DFT results

fluorinated m-HfO2(-111) at a coverage of 18.3 F atoms nm⁻², surface F atom (bonded to Hf; 0.5 Å below the adsorbate-free surface's top heavy atom) beside intact adsorbed SiHMe3, coverage 0.76 × 10¹⁴ cm⁻²; r²SCAN+rVV10 (remark: the surface is metastable, as it has a lower form; a bond of the surface opens); length of the F–Hf bond: 1.92 Å